First-principles data

We ran r²SCAN+rVV10 on SiH(NMe2)3 adsorbed on Ir(111), with a quarter layer of O in fcc hollows (2×2) (coverage 0.98 per nm², intact) (remark: at best metastable, as a reacted form is lower in r2SCAN+rVV10) and found that its shortest H(adsorbate)-Ir(surface) bond length is 1.70 Å, its maximum adsorption-induced Si–H bond length change is 0.201 Å and its maximum adsorption-induced Si–N bond length change is -0.030 Å.
When the reaction Si-N + H2 → Si-H + H-N of one molecule with one Si-N bond in glassy Si<sub>3</sub>N<sub>4</sub> (attack on Si bonded to 4 N, cleaving one typical 1.74 Å bond to N that links 3 Si, at 109° and 130° to that bond) is calculated with r²SCAN on r²SCAN+rVV10 geometries (remark: the same calculation in r2SCAN+rVV10 missed its lab check on reaction energies; a learned potential made the glass; the attacked bond doesn't fully break), the ΔE<sub>rxn</sub> (vs. free molecule + empty glass, negative = favourable) is 1.65 eV.
We ran transition-state theory on HSE06-D3(BJ)//r²SCAN+rVV10 on the reaction O-H* + Ru(EtCp)2 → O-Ru(EtCp)* + EtCpH (Ru(EtCp)2 = bis(ethylcyclopentadienyl)ruthenium) at a full inhibitor layer of butanoic acid (bound by nPrCOOH + OH* → C4H7O2* + H2O; 3.4 per nm²) on a-SiO<sub>2</sub> slab with 4.1 surface OH per nm² (10 Pa gas pressure, 1.45 nm² cell) (remark: not checked against measurements; a higher saddle may lie on the way; one patch of a glass that a learned potential made; the slab has a lower form; with estimated vibrations) and found that its activation energy for reaction out of the adsorbed state from the Arrhenius equation at 250 °C is 4.49 eV, its log k (base 10, k in s⁻¹) for the surface reaction from the adsorbed state at 250 °C is -32.2, its decadic logarithm of the reverse reaction rate constant, k in s⁻¹, at 250 °C is -0.7 and its log10 of the reactive sticking probability at 250 °C is -42.8.
When the reaction Ta((CH3)3CN)(NH)* → Ta((CH3)3CNH)N* on N-terminated ε-TaN(10-11) is calculated with rev-vdW-DF2 (remark: this method puts whole depositions too far uphill), the surface reaction energy ΔE, each adsorbate in its own cell is 0.03 eV.
We ran RPBE//rev-vdW-DF2 on the reaction 3 IrCp(CO)2(g) + 5/3 Si3H8(g) → Ir3Si5(s) + 3 CpH(g) + 6 CO(g) + 31/6 H2(g) (remark: this method missed its lab check, putting depositions too far uphill) and found that its ΔE<sub>elec</sub> of reaction is -1.45 eV, its reaction Gibbs energy at 200 °C with all gaseous species at partial pressures of 1 bar is -7.15 eV, its reaction Gibbs energy at 300 °C with all gaseous species at partial pressures of 1 bar is -8.24 eV and its reaction Gibbs energy at 400 °C with all gaseous species at partial pressures of 1 bar is -9.33 eV.
We ran scalar-relativistic r²SCAN on an isolated pair of neutral Cd and Cs atoms (lowest electronic state found, spin-unrestricted) and found that its S² expectation value at an internuclear distance of 3.75 Å is 0.75.
When SrTiO<sub>3</sub> crystallized in a perovskite lattice ((111) film clamped to the lattice of SrIrO3, space group Cc, pseudocubic axes a ≤ b ≤ c, single domain at 0 K and fixed strain) is calculated with PBEsol (remark: the same calculation in r2SCAN+rVV10 missed its lab check; functionals disagree on how polar it is; seems to include a switch that may be irreversible; the cell is polar, so this may be a frozen ferroelectric's response; its symmetry isn't settled; omits the quantum motion that keeps real SrTiO3 non-polar), the ΔD/(ε<sub>0</sub> ΔE) normal to the film between E = ±1 MV/cm is 372, the field-induced polarization perpendicular to the film at 1 MV/cm, for the stiffer field polarity is 26.63 μC/cm2 and the out-of-plane energy storage density at 1 MV/cm (stiffer polarity) is 5.39 J/cm³.
When Gd-doped layered hexagonal GaN (8.33% of cation sites, layers held flat) (ε<sub>xx</sub> = ε<sub>yy</sub> = +3% referred to the wurtzite phase's (0001) plane, one SQS realization, Ga<sub>44</sub>Gd<sub>4</sub>N<sub>48</sub>) is calculated with PBEsol (remark: not checked against measurements), the a-axis length is 3.336 Å and the unit-cell edge c is 4.817 Å.
We ran HSE06 on a Si atom (bonded to 2 O at 1.64 to 1.66 Å and 2 Si at 2.42 to 2.45 Å; 0.7 Å from the defect's centre; at the interface) at a Si vacancy (charge -2; 0.6 Å into the Si from the interface) in a stack of Si4O5N2 on Si(001) (remark: one small model of the interface; atoms move off their sites) and found that its ground-state Si partial charge from intrinsic atomic orbitals is 0.89 e.
When *CH<sub>3</sub>CHCH<sub>2</sub> → *CH<sub>3</sub>CHCH + *H on TaSi<sub>2</sub>(10-12) (Si-terminated) is calculated with r²SCAN+rVV10//rev-vdW-DF2 (remark: the same calculation in rev-vdW-DF2 missed its lab check), the activation barrier relative to the adsorbed reactant is 0.82 eV and the transition-state energy referenced to the vapour-phase reactant is -0.41 eV.
We ran binary-encounter-Bethe (BEB) theory on Hartree-Fock orbitals with an ωB97M-V threshold on gaseous MePO3H2 (name: methylphosphonic acid) (remark: not checked against measurements) and found that its peak electron-impact TICS is 9.78 Å² and its electron kinetic energy at the ionisation cross-section peak (E<sub>peak</sub>) is 92 eV.
When Ce-substituted Pbca ZrO<sub>2</sub> (antipolar orthorhombic), Ce/(all cations) = 25% (no applied stress, one SQS realization with cell contents Zr<sub>24</sub>Ce<sub>8</sub>O<sub>64</sub>) is calculated with r²SCAN+rVV10, the effective number of nearest neighbors of Ce is 6.8, the mean bond length of cerium atoms is 2.277 Å, the effective number of nearest neighbors of Zr is 6.8, the mean bond length of zirconium atoms is 2.158 Å, the effective number of nearest neighbors of O is 3.4 and the mean bond length of oxygen atoms is 2.180 Å.
When the elementary step CNH* → CN* + H* on the Si-terminated (011) surface of IrSi (axes b < a < c) is calculated with rev-vdW-DF2, the N–H distance in the transition state, breaking bond is 1.40 Å, the imaginary frequency of the transition state (magnitude, rigid slab) is 1289 cm^-1, the transition-state net Bader charge of the adsorbate is -0.88 e and the ΔZPE‡ (forward) is -0.20 eV.
We ran PBEsol on Ce-substituted rutile TiO<sub>2</sub> (3 Ce_Ti per 8-f.u. cell) (single SQS, zero stress, space group C2, ideal rutile axes with a ≤ b) (remark: the same calculation in PBEsol on the r2SCAN+rVV10 structure missed its lab check) and found that its a-axis high-frequency permittivity ε<sub>∞</sub> is 6.03, its high-frequency dielectric constant along b is 6.03 and its optical permittivity ε<sub>∞</sub> along c is 7.55.
We ran r²SCAN-D4//ωB97X-D3(BJ) on the electron-impact fragmentation of SnFCl<sub>2</sub> gas into the cation SnFCl⁺ and the atomic anion Cl⁻ (remark: not checked against measurements) and found that its thermochemical threshold E<sub>th</sub>(0 K) is 8.62 eV.
We ran PBEsol ΔSCF on r²SCAN+rVV10 geometries on a C atom (bonded to H, 2 C and Co; one of 5 alike) of intact adsorbed CoCp(CO)2 on adsorbate-free Ru(0001) (surface coverage 0.99 nm⁻²) (remark: not checked against measurements; at best metastable, as a reacted form is lower) and found that its core-level C 1s binding-energy shift (relative to C bonded to H, 2 C and Co in gaseous CoCp(CO)2, after adding the adsorbate-free surface's work function) is -1.47 eV.
We ran r²SCAN on indium(III) phosphide in #216 (stretched along [100] with all other stress components relaxed to a constant 8 GPa hydrostatic pressure, stress and strain in excess of their hydrostatic values) (remark: past the first instability in r2SCAN) and found that its minimum In–P distance at maximum stress among atoms that are neighbors in the unstrained crystal is 2.63 Å and its longest In-P distance at maximum stress among pairs that are neighbours in the undeformed lattice is 2.63 Å.
We ran a mean-field microkinetic model on optB88-vdW//rev-vdW-DF2 (worse than guessing on published processes) on thermal ALD of TiSi2 on Si-terminated C54-TiSi2(111) from Ti(N(CH3)2)3Cp, then Si2Cl6, then H2 (doses: 10 Pa for 2 s then 100 Pa for 10 s then 100 Pa for 10 s, with 5 s purges) (remark: this model missed its lab check; the model has no sink for the precursor's carbon, so any that stays limits growth; saturation is unsure, as dense layers rebuild the surface; no growth of TiSi2, with solid TiN favoured; that may be false, as this functional puts deposition too far uphill; not yet steady) and found that its net Si atom uptake per ALD cycle at 100 °C is 0.00 atoms/nm², its net Ti atom uptake per ALD cycle at 100 °C is 0.00 atoms/nm², its net Si atom uptake per ALD cycle at 300 °C is 0.00 atoms/nm² and its net Ti atom uptake per ALD cycle at 300 °C is 0.00 atoms/nm².
When the etch step (*Ge)2SiCl2 + Cl2(g) → (*Ge)SiCl3 + *GeCl (Cl2 breaking the Si-Ge back bond; once the site has reacted with 1 Cl2; Ge in place of two of the site's Si neighbours) on Si(100)-(2×1):Cl with one Cl on each dimer atom (1.18 nm² supercell) is calculated with RPBE//r²SCAN+rVV10 (remark: not checked against measurements; includes the strain of a crowded layer), the pre-reaction adsorption energy, negative for a bound state is 0.11 eV and the energy change from the separated reactants to the product is -1.37 eV.
We ran HSE06 on r²SCAN geometries on a Zn atom (bonded to 4 O; 3.77 Å from the defect) at an O vacancy holding one H (charge +1; as H on metal; the missing O was bonded to 2 In and 2 Zn; nearest metals Zn at 1.9 Å, In at 2.0 Å, In at 2.2 Å, Zn at 2.4 Å and Zn at 3.0 Å) in amorphous indium gallium zinc oxide with an atomic ratio of In:Ga:Zn = 5:1:6 (remark: such values missed their lab check; a learned potential made the glass) and found that its ⁶⁷Zn C_Q is 19.1 MHz.
We ran r²SCAN+rVV10 on tetrakis(dimethylamido)zirconium adsorbed on a-Al<sub>2</sub>O<sub>3</sub> slab with 7.2 surface OH per nm² (surface cell area 1.11 nm²) (remark: crowded by its periodic images; includes a surface proton's move; one patch of a glass that a learned potential made; the slab has a lower form) and found that its shortest adsorbate–surface N–Al distance (N of the adsorbate, Al of the surface) is 1.92 Å, its shortest adsorbate–surface Zr–O distance (Zr of the adsorbate, O of the surface) is 2.38 Å, its maximum relative elongation of the molecule's Zr–N bonds on adsorption is 18 % and its q<sub>Bader</sub> of the adsorbed molecule is -0.01 e.
When a Zn atom (bonded to 4 O; 2.77 Å from the defect) at interstitial H (charge -1; as H on metal; nearest metals In at 1.8 Å, Ga at 2.7 Å, Zn at 2.8 Å, Ga at 3.1 Å and In at 3.3 Å) in InGaZnO<sub>4</sub> in a low-density amorphous state at 4.75 g/cm³ is calculated with HSE06 on r²SCAN geometries (remark: such values missed their lab check; a learned potential made the glass; usually not the lowest form at this charge), the ⁶⁷Zn C_Q is 36.8 MHz.
When the reaction of PO(OH)<sub>2</sub>-OPO(OH)<sub>2</sub> (phosphosilicate glass model cluster) with HF in water to break the P–O bond (1 M etchant, 3 more waters treated explicitly, associative channel) is calculated with ωB97M-V/SMD//B3LYP-D4 (remark: this method missed its lab check), the gas-phase electronic contribution to ΔG‡ at 25 °C is 124.6 kJ/mol, the ΔΔG‡_solv (continuum model, 25 °C) is -52.6 kJ/mol, the zero-point energy contribution to the Gibbs free energy of activation at 25 °C is 6.2 kJ/mol, the thermal enthalpy component of the free energy barrier at 25 °C is -1.2 kJ/mol and the −TΔS‡ at 25 °C is 2.7 kJ/mol.
When a Cl atom (bonded to Si; one of 2 alike) of intact adsorbed SiCl2 on adsorbate-free Cu(111) (surface coverage 1.14 nm⁻²) is calculated with r²SCAN+rVV10 (remark: at best metastable, as a reacted form is lower), the bonded Cl–Si distance is 2.08 Å and the perpendicular height above the outermost heavy atom of the adsorbate-free substrate is 3.2 Å.